First-principles data

Q: What does LAK on r2SCAN+rVV10 geometries give for 2H-MoSe2:S (P63/mmc, [S] = 6.7×10²⁰ cm⁻³, 2.08% of Se sites) (ordered uncharged dopants in a bulk layered crystal, r2SCAN+rVV10-optimized lattice of the undoped material, spin-orbit effects ignored) (remark: not checked against measurements)?
A: The ΔE_V on doping (host-core aligned) is 0.007 eV, the band-unfolding weight of the VBM state is 100 %, the VBM weight on S is 0.7 %, the doping-induced conduction band edge shift (aligned at the host cores) is 0.006 eV, the CBM spectral weight is 99 % and the S contribution to the conduction band minimum is 0.4 %.

Task: estimate the TASK on r2SCAN geometries result for AlSb:O (F-43m, N_O = 5.4×10²⁰ cm⁻³, 3.12% of Sb sites) (periodic charge-neutral dopants, lattice of the undoped crystal from vdW-corrected r2SCAN (rVV10), site point group 3m, no spin-orbit coupling) (remark: not checked against measurements).
Answer: ΔE_V on doping (host-core aligned) -0.042 eV, band-unfolding weight of the VBM state 79 %, VBM weight on O 0.5 %, minority-spin VBM minus majority-spin VBM 0.032 eV, doping-induced conduction band edge shift (aligned at the host cores) 0.001 eV and CBM spectral weight 77 %

Task: estimate the HSE06 on r2SCAN geometries result for anatase TiO2 (I41/amd) with Sb on 6.25% of the Ti sites (1.8×10²¹ cm⁻³) (periodic array of neutral dopants, at the undoped r2SCAN lattice, no spin-orbit coupling) (remark: not checked against measurements).
Answer: ΔE_V on doping (host-core aligned) -0.156 eV, band-unfolding weight of the VBM state 98 %, VBM weight on Sb 0.3 %, doping-induced conduction band edge shift (aligned at the host cores) -0.059 eV, CBM spectral weight 90 % and Sb contribution to the conduction band minimum 0.1 %

Q: What does HSE06 on r2SCAN geometries give for GaN (P63mc) at a doping level of 1.2×10²¹ cm⁻³ (2.78% substitution of Ga by Ti) (neutral dopants in periodic images, cell of undoped host at r2SCAN, C_s, no SOC) (remark: not checked against measurements; another form is close in energy, and other methods may prefer it)?
A: The ΔE_V on doping (host-core aligned) is -0.062 eV, the band-unfolding weight of the VBM state is 95 %, the VBM weight on Ti is 0.7 %, the minority-spin VBM minus majority-spin VBM is 0.004 eV, the doping-induced conduction band edge shift (aligned at the host cores) is 0.053 eV and the CBM spectral weight is 98 %.

Task: estimate the r2SCAN meta-GGA result for MgZnO2 (Pmc2₁) with 12.5% Hf substitution for Zn (2.6×10²¹ cm⁻³) (ordered alloy, periodically repeated neutral dopants, lattice constants fixed at the undoped r2SCAN values, no SOC) (remark: not checked against measurements; the host is distorted throughout the cell).
Answer: ΔE_V on doping (host-core aligned) -0.199 eV, band-unfolding weight of the VBM state 63 % and VBM weight on Hf 0.5 %

Task: estimate the HSE06 on r2SCAN geometries result for AlAs:Si (F-43m, N_Si = 3.4×10²⁰ cm⁻³, 1.56% of Al sites) (periodically doped with neutral impurities, r2SCAN cell parameters from before doping, excluding SOC) (remark: not checked against measurements).
Answer: ΔE_V on doping (host-core aligned) -0.013 eV, band-unfolding weight of the VBM state 99 %, VBM weight on Si 0.2 %, doping-induced conduction band edge shift (aligned at the host cores) -0.046 eV, CBM spectral weight 99 % and Si contribution to the conduction band minimum 2.6 %

Q: What does TASK on r2SCAN geometries give for MgZnO2 (Pmc2₁) with 12.5% W substitution for Mg (2.6×10²¹ cm⁻³) (ordered alloy, periodically repeated neutral dopants, lattice constants fixed at the undoped r2SCAN values, no SOC) (remark: not checked against measurements; the host is distorted throughout the cell)?
A: The ΔE_V on doping (host-core aligned) is -0.060 eV, the band-unfolding weight of the VBM state is 58 %, the VBM weight on W is 0.2 % and the minority-spin VBM minus majority-spin VBM is 0.018 eV.

Q: What does LAK on r2SCAN geometries give for GaSb:C (F-43m, N_C = 5.5×10²⁰ cm⁻³, 3.12% of Ga sites) (periodically repeated neutral impurity, at the pure host's r2SCAN+rVV10 lattice constants, SOC not included) (remark: not checked against measurements)?
A: The ΔE_V on doping (host-core aligned) is -0.035 eV, the band-unfolding weight of the VBM state is 96 %, the VBM weight on C is 0.6 % and the minority-spin VBM minus majority-spin VBM is 0.004 eV.

Task: estimate the LAK on r2SCAN geometries result for 4H-SiC (P63mc) with Pb on 1.56% of the Si sites (7.6×10²⁰ cm⁻³) (periodic array of neutral dopants, site beside 4 C (hexagonal), at the undoped r2SCAN lattice, site symmetry 3m, no spin-orbit coupling) (remark: not checked against measurements; another form is close in energy, and other methods may prefer it).
Answer: ΔE_V on doping (host-core aligned) 0.041 eV, band-unfolding weight of the VBM state 87 %, VBM weight on Pb 3.3 %, doping-induced conduction band edge shift (aligned at the host cores) 0.012 eV, CBM spectral weight 92 % and Pb contribution to the conduction band minimum 1.0 %

Q: What does r2SCAN meta-GGA give for GaAlAs2 (P-4m2) containing 1.4×10²¹ C atoms/cm³ in place of 6.25% of the As atoms (ordered alloy, periodically repeated neutral dopants, lattice constants fixed at the undoped r2SCAN values, no SOC) (remark: not checked against measurements)?
A: The ΔE_V on doping (host-core aligned) is 0.082 eV, the band-unfolding weight of the VBM state is 96 %, the VBM weight on C is 3.4 %, the doping-induced conduction band edge shift (aligned at the host cores) is 0.019 eV, the CBM spectral weight is 96 % and the C contribution to the conduction band minimum is 2.0 %.

Task: estimate the r2SCAN on r2SCAN+rVV10 geometries result for γ-InSe (R3m) with 6.25 % of the Se atoms substituted by As, i.e. 1.1×10²¹ As per cm³ (bulk van der Waals crystal, ordered neutral dopants on the site next to 3 In in the layer's lower half along z, lattice fixed at undoped-host r2SCAN+rVV10 values, 3m site, without spin-orbit coupling) (remark: not checked against measurements; another form is close in energy, and other methods may prefer it).
Answer: ΔE_V on doping (host-core aligned) 0.223 eV, band-unfolding weight of the VBM state 93 %, VBM weight on As 8.3 %, doping-induced conduction band edge shift (aligned at the host cores) 0.091 eV, CBM spectral weight 95 % and As contribution to the conduction band minimum 1.5 %

Q: What does LAK on r2SCAN geometries give for Tl-doped InP (F-43m, 3.1×10²⁰ cm⁻³, 1.56% of In sites substituted) (regular array of uncharged dopant atoms, r2SCAN+rVV10-optimized cell of the undoped host, spin-orbit effects omitted) (remark: not checked against measurements)?
A: The ΔE_V on doping (host-core aligned) is 0.009 eV, the band-unfolding weight of the VBM state is 100 %, the VBM weight on Tl is 0.6 %, the doping-induced conduction band edge shift (aligned at the host cores) is -0.035 eV, the CBM spectral weight is 97 % and the Tl contribution to the conduction band minimum is 3.0 %.